DFT results

| compound | symmetry | system | method | average volume per atom [Å³/atom] |
|---|---|---|---|---|
| BaSrNb2O6 | Fm-3m | -0.75% biaxial strain in the (001) plane | DFT-PBE | 13.5 |
| ordered InP0.25As0.75 | Amm2, no. 38 | - | DFT (LDA) | 26.5 |